Task: estimate the r2SCAN result for zinc in an interstitial position (Znᵢ) in cubic BN (remark: the guest may have taken a host atom's site).
Answer: distance from the Zn atom to its nearest neighbour, N (charge 0) 1.78 Å, distance from the Zn atom to its nearest neighbour, N (charge -1) 1.82 Å and distance from the Zn atom to its nearest neighbour, N (charge -2) 1.81 Å

Task: estimate the HSE06 result for a zinc substitutional on aluminum (Zn_Al) in ordered Ga₀.₁₂₅Al₀.₈₇₅N (space group No. 8) (ordered alloy, Wyckoff position 2a, coordinated by 4 N at an average distance of 1.90 Å).
Answer: distance from the Zn atom to its nearest neighbour, N (charge 0) 1.98 Å, displacement of the Zn atom from the lattice site (charge 0) 0.08 Å, distance from the Zn atom to its nearest neighbour, N (charge -1) 2.02 Å and displacement of the Zn atom from the lattice site (charge -1) 0.02 Å